First-principles data

HSE06 run on SrCu2O2 (space group I4_1/amd), O_i (remark: further charges may be stable) finished: (0/-) charge transition level above the VBM = 0.98 eV, (0/-) charge transition level below the CBM = 2.21 eV, (-/2-) charge transition level above the VBM = 2.35 eV, (-/2-) charge transition level below the CBM = 0.84 eV
r2SCAN run on (0 1 0) Co3Si4 surface (space group C2/m), Co3Si4-terminated, with Co3Si4 beneath finished: mean of the two principal surface stresses (tension positive) = 1.8 N/m
r2SCAN run on stannite-type silver zinc tin sulfide finished: calculated band gap = 0.67 eV
r²SCAN with HSE06 band edges run on tetracalcium trialuminate (Ca4Al6O13) (space group I-43m), V_O, 2a position with (x, y, z) = (0, 0, 0) (remark: further charges may be stable) finished: unpaired-electron count n_unp at a net charge of +2 = 0.00, unpaired-electron count n_unp at a net charge of +1 = 1, unpaired-electron count n_unp at a net charge of 0 = 0.00
r2SCAN run on (1 1 1) Pd3Ga7 surface (space group Im-3m), Ga-terminated, with Pd3Ga3 beneath finished: surface energy σ = 0.95 J/m2
r²SCAN+rVV10 with HSE06 band edges run on CuAlSnSe4 (space group I-4), Ga_Sn finished: (0/-) charge transition level above the VBM = 0.07 eV, (0/-) charge transition level below the CBM = 1.52 eV
r2SCAN run on (0 0 1) Sr2Rh4Sn3Sb surface (space group P-4m2), terminated by half a layer of Sr, with Sn beneath and, on the other side, terminated by half a layer of Sr, with Rh beneath finished: mean surface energy γ = 1.06 J/m2, mean tensile surface stress τ (in-plane average) = 1.0 N/m
HSE06 run on OsSbSe (space group P2_1/c), O_Se finished: (2+/+) charge transition level above the VBM = 0.08 eV, (2+/+) charge transition level below the CBM = 1.71 eV, (+/0) charge transition level above the VBM = 0.30 eV, (+/0) charge transition level below the CBM = 1.49 eV, (0/2-) charge transition level above the VBM = 1.29 eV, (0/2-) charge transition level below the CBM = 0.50 eV
r²SCAN with HSE06 band edges run on gallium arsenide (GaAs), P_Ga finished: unpaired-electron count n_unp at a net charge of +2 = 0.00, unpaired-electron count n_unp at a net charge of +1 = 1, unpaired-electron count n_unp at a net charge of 0 = 0.00
r²SCAN+rVV10 run on (1 0 -2) C6H6CuN8O4 surface (space group P2_1/c), terminated by half a layer of H, with half a layer of H and CH beneath finished: magnetic moment within the atomic spheres of the uppermost Cu atoms = 0.66 Bohr magnetons
r2SCAN run on palladium dioxide (PdO2) (space group Pnnm), (1 0 0)-oriented surface, O-terminated, with Pd beneath, from the bulk band edges finished: ionisation energy = 7.38 eV
r2SCAN run on (0 0 1) CuWO3F2 surface (space group P2_1/m), terminated by half a layer of Cu, with 2 F beneath finished: surface energy σ = 0.75 J/m2
r2SCAN run on HfZr4N4 (space group I4/m) finished: ΔHf = -1.74 eV atom⁻¹
r2SCAN run on orthorhombic PtSi (space group Pnma), dilute Mo solute (remark: it replaces Pt) finished: solution energy referenced to the solute chemical potential at saturation = 0.53 eV, solute misfit volume = -0.6 Å³ per solute atom
HSE06 run on CaAl2Si2-type BaMg2As2 (space group P-3m1), interstitial Ba (remark: further charges may be stable) finished: (2+/+) charge transition level above the VBM = 1.57 eV, (2+/+) charge transition level below the CBM = 0.10 eV, (+/0) charge transition level above the VBM = 1.64 eV, (+/0) charge transition level below the CBM = 0.03 eV
r2SCAN run on PtZn2Al6 (space group Immm), (001) surface, ending in ZnAl2 over PtAl2 finished: mean of the two principal surface stresses (tension positive) = 1.0 N/m